## HfS4Si (I41/amd)
HSE06 results
energy of formation: -1.10 eV per atom

## Be3Hg2S6Zn (P3m1)
r²SCAN+SOC results
energy of formation: -0.75 eV per atom

## B2 rhodium aluminide, biaxially strained by -3% in the (110) plane
PBEsol results
lowest optical phonon at the zone centre (negative if imaginary): 271.7 cm⁻¹

## In5Al3As4Sb4 (R3m)
PET-OMat-S (machine-learned potential) results
volume: 30.6 Å³ per atom

## LaP4Y3 (Pm-3m)
vdW-DF-C09 results
remark: doubtful: it includes the strain energy of another functional's geometry
energy of mixing from LaP and YP in the Fm-3m structure: 41.41 meV/atom

## Zn5SSe3Te (R3m)
LDA results
hole mass (harmonic mean over directions): 0.248 m_e

## Ag2I6Te (R-3)
rVV10 results
volume: 36.0 Å³ per atom

## CaO8PdV2 (P-3)
PBEsol results
remark: without LO-TO splitting
top optical phonon: 968 cm⁻¹

## MgSbTa (P4/nmm)
MS-B86bl results
energy of formation: -0.15 eV per atom

## Pb3STe3Zn (R3m)
r²SCAN0 results
volume: 36.3 Å³ per atom

## AsZr2 (I4/mmm), ε_[001] = +1%, uniaxial
LDA results
theoretical band gap: 0.00 eV

## CNVW (P3m1)
PBEsol results
remark: doubtful
resistivity at 300 K: 22.3 μΩ cm

## CoMo2Ti (Imm2)
HSEsol results
net moment: 0.40 μB per atom

## SSe7SnZr3 (P3m1)
rVV10 results
bulk modulus: 35 GPa

## CuGeTi2 (P4/mmm), biaxially strained by -1% in the (001) plane
HSEsol results
density of states within about 0.2 eV of the Fermi level: 0.668 states/eV per atom
mean Fermi velocity: 3.494 10⁵ m/s
energy relative to the unstrained cell: 1.821 meV/atom
mean in-plane stress, positive in tension: -1.805 GPa

## AgBaSn (P4/nmm)
r²SCAN results
volume: 31.8 Å³ per atom

## AlKSSe (C2)
PBEsol results
energy of formation: -1.18 eV per atom

## CMo3N3Ti (Pm-3m)
HSE06 results
theoretical band gap: 0.00 eV

## YRe2Ga2C (P4/mmm)
SCAN+rVV10 results
theoretical band gap: 0.00 eV

## La3MgO (Pm-3m)
SevenNet-l3i5 (machine-learned potential) results
shear modulus (Hill average): 19.13 GPa
Young's modulus (Hill average): 51.52 GPa
elastic constant C11: 85.15 GPa
elastic constant C12: 41.37 GPa
elastic constant C44: 17.48 GPa
Poisson's ratio (Hill average): 0.347

## F6NiSn (R-3), at 10 gigapascals
LDA+U results
largest spin moment on one atom: 1.827 μB

## WSe3 (Pm-3m), +0.8% biaxial strain in the (001) plane
r²SCAN results
density: 5.805 g/cm³
mean distance to the nearest neighbour: 2.463 Å
longest distance from W to its first shell of neighbours: 2.480 Å

## kesterite Cu2MgSe4Sn, +1.5% shear deformation between [110] and [001]
B3LYP results
theoretical smallest direct gap: 1.238 eV

## NiPdPtSi3 (R3m)
PBEsol results
density of states within about 0.2 eV of the Fermi level: 0.357 states/eV per atom
shear modulus (Hill average): 35.56 GPa
Young's modulus (Hill average): 99.11 GPa
elastic constant C11: 192.6 GPa
elastic constant C12: 144.7 GPa
elastic constant C13: 122.8 GPa

## AgBaH6Ir (F-43m), in the NaBaIrH6 lattice
r²SCAN results
mean distance to the nearest neighbour: 1.918 Å
mean distance from the Ag site to its 12 nearest neighbours: 2.767 Å

## O4RuV (Cmmm)
mBEEF results
remark: doubtful: a missing or small moment may come from starting with too little spin, or none
theoretical band gap: 0.00 eV

## AlAsIn4P4 (R3m)
r²SCAN results
energy of formation: -0.42 eV per atom

## C4Ca3Fe4La (I4mm), biaxially strained by -1.5% in the (100) plane
HSE06 results
remark: without LO-TO splitting
top optical phonon: 721 cm⁻¹

## Pb6SSe4Te (P3m1)
TPSSh results
theoretical smallest direct gap: 0.731 eV

## Cu2Ga2MgSc (P-3m1)
PBEsol results
resistivity times mean free path, ρλ (in the basal plane): 13.07 10⁻¹⁶ Ω m²
resistivity times mean free path, ρλ (along c): 8.260 10⁻¹⁶ Ω m²
Poisson's ratio (Hill average): 0.247
longitudinal speed of sound in a polycrystal: 5.097 km/s
transverse speed of sound in a polycrystal: 2.953 km/s
elastic Debye temperature: 389.6 K

## OTe3Zn4 (P-43m), biaxially strained by -1.5% in the (001) plane
r²SCAN results
energy relative to the unstrained cell: 2.468 meV/atom
mean in-plane stress, positive in tension: -1.132 GPa

## ordered Hg0.5Cd0.5Te (Cm)
PBEsol results
remark: without LO-TO splitting
top optical phonon: 149 cm⁻¹